According to Boltzmann equation in the hybrid HSE06, austinite CaZn(AsO4)(OH) has a relative weight of the Wigner coherence term in κ_lat at 300 K (BTE with the HSE06 hybrid functional) of 36.20 %, a κL,max/κL,min at 300 K (HSE06, BTE) of 1.22, a LTC in the most thermally resistive direction at 300 K from the phonon Boltzmann equation at the HSE06 level of 1.22 W/m-K, a phonon ⟨Γ/ω⟩ at 300 K (HSE06, BTE) of 4.90 % and a κl,avg (HSE06, T = 300 K) of 1.39 W/m-K.
According to r²SCAN with the coupling to phonons, MgTi3N4 (R-3m) (spin-orbit: if heavy) has a Sommerfeld constant from r2SCAN with any spin-orbit coupling correction included of 8.20 mJ/(mol K²).
According to phonons alone in PBEsol, at 300 K, Zr2SbO2 (I4/mmm) has an electron mean free path λ (300 K) of 7.5 nm.
At the HSE06 level, Ga3AlN4 (Pm) shows a maximum phonon frequency ω_max at Γ (HSE06, no NAC) of 724 cm⁻¹, a HSE06 integrated intensity of the strongest infrared band of 2007 km/mol per formula unit, a summed intensity of all IR-active modes per unit volume with the HSE06 hybrid functional of 84.87 km/mol per Å³, a HSE06-calculated ratio of the strongest infrared line's strength to the summed strength of all lines of 27 % and a ν (strongest IR line, HSE06) of 561 cm⁻¹.